First-principles data

MoTiGeC₃ [P3m1, trigonal] | PET-OMat-S (machine-learned potential) | elastic constant C44: 50.40 GPa | Poisson's ratio νH in the Hill approximation: 0.347 | longitudinal wave velocity of the polycrystalline aggregate: 6.565 km s⁻¹ | S-wave velocity of the polycrystalline material: 3.178 km s⁻¹ | θD from elastic constants: 454.4 K
Sn₃PtS₇Se [R3m, rhombohedral] | PET-OMat-S (machine-learned potential) | elastic constant C44: 25.29 GPa | Poisson's ratio νH in the Hill approximation: 0.246 | longitudinal wave velocity of the polycrystalline aggregate: 3.848 km s⁻¹ | S-wave velocity of the polycrystalline material: 2.233 km s⁻¹ | θD from elastic constants: 255.2 K
IrNaSe₂ [R3̄m, rhombohedral] | PET-OMat-S+D3(BJ) (machine-learned potential) | elastic constant C44: 30.16 GPa | Poisson's ratio νH in the Hill approximation: 0.269 | longitudinal wave velocity of the polycrystalline aggregate: 3.880 km s⁻¹ | S-wave velocity of the polycrystalline material: 2.181 km s⁻¹ | θD from elastic constants: 266.7 K
In₂Rh [Fm3̄m, cubic] | HISS | elastic constant C44: 32.70 GPa | Poisson's ratio νH in the Hill approximation: 0.366 | longitudinal wave velocity of the polycrystalline aggregate: 4.187 km s⁻¹ | S-wave velocity of the polycrystalline material: 1.923 km s⁻¹ | θD from elastic constants: 234.8 K
SrTiPt2Al [I-4m2] | MACE-MPA-0 (machine-learned potential) | elastic constant C44: 33.57 GPa | Poisson's ratio νH in the Hill approximation: 0.344 | longitudinal wave velocity of the polycrystalline aggregate: 3.690 km s⁻¹ | S-wave velocity of the polycrystalline material: 1.801 km s⁻¹ | θD from elastic constants: 219.8 K
Sc2InAl2N5 [R3m] | PET-OMAD-S (machine-learned potential) | elastic constant C44: 117.5 GPa | Poisson's ratio νH in the Hill approximation: 0.239 | longitudinal wave velocity of the polycrystalline aggregate: 8.673 km s⁻¹ | S-wave velocity of the polycrystalline material: 5.082 km s⁻¹ | θD from elastic constants: 771.3 K
Ga₄InAs₅ [I4̄m2, tetragonal] | GFN1-xTB (tight binding) | elastic constant C44: 29.27 GPa | Poisson's ratio νH in the Hill approximation: 0.314 | Vickers hardness predicted by an empirical model: 3.789 GPa | longitudinal wave velocity of the polycrystalline aggregate: 4.194 km s⁻¹ | S-wave velocity of the polycrystalline material: 2.184 km s⁻¹ | θD from elastic constants: 251.4 K
NbHf₃CN₃ [P3m1, trigonal] | PET-OMat-S (machine-learned potential) | elastic constant C44: 103.2 GPa | Poisson's ratio νH in the Hill approximation: 0.261 | longitudinal wave velocity of the polycrystalline aggregate: 5.962 km s⁻¹ | S-wave velocity of the polycrystalline material: 3.393 km s⁻¹ | θD from elastic constants: 494.6 K
In₂YRbI₆ [R3, rhombohedral] | PET-MAD-S 1.6 (machine-learned potential) | elastic constant C44: 4.76 GPa | Poisson's ratio νH in the Hill approximation: 0.409 | longitudinal wave velocity of the polycrystalline aggregate: 1.743 km s⁻¹ | S-wave velocity of the polycrystalline material: 0.684 km s⁻¹ | θD from elastic constants: 63.58 K
BiCu₃Te₄ [I4/mmm, tetragonal] | PET-OMat-S (machine-learned potential) | elastic constant C44: 12.58 GPa | Poisson's ratio νH in the Hill approximation: 0.344 | longitudinal wave velocity of the polycrystalline aggregate: 3.429 km s⁻¹ | S-wave velocity of the polycrystalline material: 1.672 km s⁻¹ | θD from elastic constants: 192.3 K
HgCd₃Se₂Te₂ [P3m1, trigonal] | PBEsol | elastic constant C44: 11.61 GPa | Poisson's ratio νH in the Hill approximation: 0.362 | longitudinal wave velocity of the polycrystalline aggregate: 3.197 km s⁻¹ | S-wave velocity of the polycrystalline material: 1.487 km s⁻¹ | θD from elastic constants: 158.2 K
AuAg₂Ti [I4/mmm, tetragonal] | MACE-MPA-0 (machine-learned potential) | elastic constant C44: 58.15 GPa | Poisson's ratio νH in the Hill approximation: 0.352 | longitudinal wave velocity of the polycrystalline aggregate: 3.802 km s⁻¹ | S-wave velocity of the polycrystalline material: 1.818 km s⁻¹ | θD from elastic constants: 235.6 K
SnSrBa [F4̄3m, cubic] | r2SCAN | elastic constant C44: 10.46 GPa | Poisson's ratio νH in the Hill approximation: 0.267 | longitudinal wave velocity of the polycrystalline aggregate: 3.189 km s⁻¹ | S-wave velocity of the polycrystalline material: 1.799 km s⁻¹ | θD from elastic constants: 165.7 K
Cs2GeF4Br2 [I4/mmm] | PBEsol | elastic constant C44: 2.19 GPa | maximum zone-centre phonon frequency ω_max of the modelled cell: 553.8 1/cm | Poisson's ratio νH in the Hill approximation: 0.366 | longitudinal wave velocity of the polycrystalline aggregate: 2.221 km s⁻¹ | S-wave velocity of the polycrystalline material: 1.022 km s⁻¹ | θD from elastic constants: 112.2 K
CrHf₂N [P6₃/mmc, hexagonal] | MACE-MPA-0 (machine-learned potential) (remark: not the ground state) | elastic constant C44: 34.90 GPa | Poisson's ratio νH in the Hill approximation: 0.309 | longitudinal wave velocity of the polycrystalline aggregate: 4.179 km s⁻¹ | S-wave velocity of the polycrystalline material: 2.196 km s⁻¹ | θD from elastic constants: 295.8 K
Zn₃V [Pm3̄m, cubic] | LDA | elastic constant C44: 105.1 GPa | Poisson's ratio νH in the Hill approximation: 0.272 | longitudinal wave velocity of the polycrystalline aggregate: 5.684 km s⁻¹ | S-wave velocity of the polycrystalline material: 3.180 km s⁻¹ | θD from elastic constants: 449.5 K
TlHg₂AgTe₄ [I4̄2m, tetragonal] | PET-OMat-S+D3(BJ) (machine-learned potential) | elastic constant C44: 18.39 GPa | Poisson's ratio νH in the Hill approximation: 0.353 | longitudinal wave velocity of the polycrystalline aggregate: 2.753 km s⁻¹ | S-wave velocity of the polycrystalline material: 1.313 km s⁻¹ | θD from elastic constants: 134.4 K
HgV₃ [Pm3̄n, cubic] | PBEsol | elastic constant C44: 33.44 GPa | maximum local spin moment: 0.332 Bohr magnetons | Poisson's ratio νH in the Hill approximation: 0.367 | longitudinal wave velocity of the polycrystalline aggregate: 4.981 km s⁻¹ | S-wave velocity of the polycrystalline material: 2.284 km s⁻¹ | θD from elastic constants: 314.3 K
ScAuTe2 [R-3m] | PBEsol | elastic constant C44: 3.18 GPa | Poisson's ratio νH in the Hill approximation: 0.394
alpha-AlH₃ | PBEsol | elastic constant C44: 57.78 GPa | Poisson's ratio νH in the Hill approximation: 0.060 | longitudinal wave velocity of the polycrystalline aggregate: 8.084 km s⁻¹ | S-wave velocity of the polycrystalline material: 5.531 km s⁻¹ | θD from elastic constants: 897.8 K
RuMoNbZr [F4̄3m, cubic] | HSE06 | elastic constant C44: 66.41 GPa | Poisson's ratio νH in the Hill approximation: 0.311 | longitudinal wave velocity of the polycrystalline aggregate: 5.964 km s⁻¹ | S-wave velocity of the polycrystalline material: 3.125 km s⁻¹ | θD from elastic constants: 407.5 K
Ag₂YLiP₂ [P3̄m1, trigonal] | PBEsol | elastic constant C44: 33.69 GPa | Poisson's ratio νH in the Hill approximation: 0.317 | longitudinal wave velocity of the polycrystalline aggregate: 4.792 km s⁻¹ | S-wave velocity of the polycrystalline material: 2.482 km s⁻¹ | θD from elastic constants: 322.3 K
HfV5Sn2 [P-4m2] | PET-OMat-S (machine-learned potential) | elastic constant C44: 2.90 GPa | Poisson's ratio νH in the Hill approximation: 0.423
Al₆PAs₅ [P3m1, trigonal] | PET-MAD-S 1.6+D3(BJ) (machine-learned potential) | elastic constant C44: 33.17 GPa | Poisson's ratio νH in the Hill approximation: 0.262 | Vickers hardness predicted by an empirical model: 6.246 GPa | longitudinal wave velocity of the polycrystalline aggregate: 6.024 km s⁻¹ | S-wave velocity of the polycrystalline material: 3.420 km s⁻¹ | θD from elastic constants: 402.8 K